{"compound": "the reaction Hf(NH2)CpCl* → HfCpCl* + NH2* on Hf/N-terminated HfN(100)", "method": "rev-vdW-DF2", "Hf-N distance in the transition state (breaking bond) [Å]": 3.14, "magnitude of the transition state's imaginary frequency (rigid slab) [cm-1]": 222, "net Bader charge on the adsorbate in the transition state [e]": -0.72, "zero-point correction to the forward barrier [eV]": -0.03}